HSE06 gives trigonal Mo2FeKO8 in P-3m1 a highest Fe on-site moment magnitude within atom-centered spheres of 4.08 μB.
HSE06 gives CaCrF4 in I4/mcm a highest Cr on-site moment magnitude within atom-centered spheres of 3.11 μB.
HSE06 gives monoclinic Ag5F8 in C2/m a highest Ag on-site moment magnitude within atom-centered spheres of 0.56 μB and a highest F on-site moment magnitude within atom-centered spheres of 0.14 μB.
HSE06 gives NaLi2CeBr6 in R3 a highest Ce on-site moment magnitude within atom-centered spheres of 0.99 μB.